Simulation summary

HfZr2TiO8 in Pm | PBE | lattice parameter a: 5.298 Å | b-axis lattice constant: 3.553 Å | cell length c: 7.163 Å